DFT results

When a 2D form of ordered InTe0.5Se0.5 is calculated with r2SCAN, the electron affinity is 3.8 eV.
When a 2D form of GeC (germanium carbide) is calculated with HSE06, the electron affinity is 2.5 eV.
When the (100) surface of LiLaTiO4 (P4/nmm) (5.6 Å film) is calculated with PBE, the electron affinity is 2.7 eV.
When the (100) surface of Cd2ZnS3 (I-4m2) (6.1 Å film) is calculated with PBE, the electron affinity is 4.1 eV.
When a zinc-blende boron nitride(110) slab (9.0 Å slab) is calculated with PBE, the electron affinity is 4.3 eV. Experimentally, BN (cubic, F-43m) has an electron affinity of -0.3 eV.
When the (010) surface of monoclinic HfO2 (P21/c) (7.7 Å film) is calculated with revPBE, the electron affinity is 1.7 eV. In experiments on HfO2 (phase not stated), the electron affinity is 2.7 eV.
When a θ-alumina(100) slab (5.8 Å slab) is calculated with HSEsol, the electron affinity is 2.4 eV. As measured, Al2O3 (amorphous) has an electron affinity of 3 eV.
When an ordered Ga0.5Al0.5N(11-20) slab (P3m1, No. 156) (4.8 Å slab) is calculated with RPBE, the electron affinity is 3.7 eV.
We ran PBE on an ordered Hf0.5Zr0.5O2(010) slab (P2_1/m, No. 11) (7.1 Å slab) and found that its electron affinity is 2.4 eV.
When a 2D form of ordered Hf0.5Zr0.5S2 (C2/m, No. 12) (layer count 1) is calculated with PBE+D3(BJ), the electron affinity is 5.3 eV.
When a sheet of Ga2SeS (P-3m1) (3 layers) is calculated with PBEsol+D3(BJ) (remark: doubtful), the electron affinity is 4.1 eV.
When a 2H-germanium(10-10) slab (slab thickness 10.4 Å, H-passivated) is calculated with WC, the electron affinity is 3.4 eV.
We ran PBEsol on a MgSnO2(010) slab (P2_1/m, No. 11) (7.1 Å slab) and found that its electron affinity is 2.9 eV.
When a monoclinic zirconia(001) slab (P2_1/c, No. 14) (8.0 Å slab) is calculated with PBE, the electron affinity is 3.2 eV. In the lab, ZrO2 (phase not stated) shows an electron affinity of 2.4 eV.
When the (11-20) surface of AlBNAs (R3m) (9.8 Å film) is calculated with LDA, the electron affinity is 4.3 eV.
We ran PBEsol on an In5N2As3(11-20) slab (R3m, No. 160) (7.9 Å slab) and found that its electron affinity is 4.5 eV.
When a TaPO5(100) slab (P4/nmm, No. 129) (9.7 Å slab) is calculated with PBEsol, the electron affinity is 5.1 eV.
When a 2D form of ordered ZrNCl0.5Br0.5 (R3m, No. 160) (layer count 1) is calculated with LDA (remark: doubtful), the electron affinity is 5.1 eV.
We ran HSE06@PBE on the (010) surface of Cd3S2Se (Imm2) (18.8 Å film) and found that its electron affinity is 4.4 eV.
We ran PBE on the (010) surface of wolframite-type MgWO4 (P2/c) (11.5 Å film) and found that its electron affinity is 3.5 eV.
We ran PBE on the (001) surface of α-cristobalite SiO2 (P41212) (5.3 Å film) and found that its electron affinity is 4.6 eV. In experiments on SiO2 (amorphous), the electron affinity is 0.9 eV (300 K, approximate).
We ran PBE on an Y2TeO6(10-11) slab (R-3, No. 148) (19.5 Å slab) and found that its electron affinity is 3.1 eV.
When a half-Heusler HfPtGe(110) slab (10.8 Å slab) is calculated with PBEsol, the electron affinity is 4.3 eV.
When a zinc-blende ZnO(110) slab (8.0 Å slab) is calculated with LDA, the electron affinity is 5.0 eV. Experiment gives ZnO (phase not stated) an electron affinity of 4.1 eV (from conduction band level relative to vacuum).
When the (100) surface of LiC (Immm) (9.1 Å film) is calculated with HSE06@PBE, the electron affinity is 2.2 eV.
We ran HSE06 on a thin (10-10)-oriented layer of MgTe (magnesium telluride) (approximately 7 Å thick) and found that its electron affinity is 3.9 eV.
We ran PBE on the (100) surface of matlockite PbFCl (P4/nmm) (10.0 Å film) and found that its electron affinity is 3.0 eV.
When a brookite titanium dioxide(010) slab (13.8 Å slab) is calculated with PBE, the electron affinity is 5.6 eV. When TiO2 (rutile, P42/mnm) is measured, the electron affinity is 4 eV (single crystal, derived from Au barrier height, assuming effective mass 9 m0, Au Schottky barrier).
We ran LDA+SOC on a 2D form of PtS2 (platinum disulfide) (P-3m1, No. 164) (layer count 1) and found that its electron affinity is 4.8 eV.
When a Ga3P2Sb(010) slab (Imm2, No. 44) (12.2 Å slab) is calculated with r²SCAN+rVV10, the electron affinity is 4.1 eV.
When an ordered Ga0.75Al0.25P0.75As0.25(010) slab (Cm, No. 8) (3.9 Å slab) is calculated with LDA, the electron affinity is 4.0 eV.
We ran PBE on the (001) surface of scheelite-type CaMoO4 (I41/a) (11.6 Å film) and found that its electron affinity is 4.2 eV.